First-principles data

ordered Ga₀.₅Al₀.₅Sb (P4̄m2, tetragonal), gallium-site iridium (Ir_Ga), alloy with an ordered atomic arrangement | HSE | d_NN(Ir–Sb) at q = +1 2.55 angstrom | iridium displacement from the lattice site in the +1 charge state 0.05 angstrom | d_NN(Ir–Sb) at q = 0 2.54 angstrom | iridium displacement from the lattice site in the 0 charge state 0.24 angstrom | d_NN(Ir–Sb) at q = -1 2.54 angstrom | iridium displacement from the lattice site in the -1 charge state 0.18 angstrom